Simulation summary

bare Cu(111) versus amorphous HfO2 with 6.7 OH per nm², initial uptake of (cyclopentadienyl)tris(dimethylamido)hafnium after the inhibitor bis(dimethylamino)dimethylsilane (100 Pa; a layer with a one-molecule gap in each cell wherever it stays), precursor at 10 Pa by transition-state theory on rev-vdW-DF2//r2SCAN+rVV10 (no better than guessing on published processes) (remark: this method missed its lab check on sticking probabilities; first steps on ideal surfaces, not a film's selectivity; one patch of a glass that a learned potential made; this approach missed its lab check on selectivity; uptake on Cu(111) may be too high; uptake on HfO2 is rough) -> lg of the substrate-to-substrate uptake rate ratio, Cu(111) divided by HfO2, T = 150 °C 2.2, lg of the substrate-to-substrate uptake rate ratio, Cu(111) divided by HfO2, T = 250 °C 2.7, lg of the substrate-to-substrate uptake rate ratio, Cu(111) divided by HfO2, T = 350 °C 3.0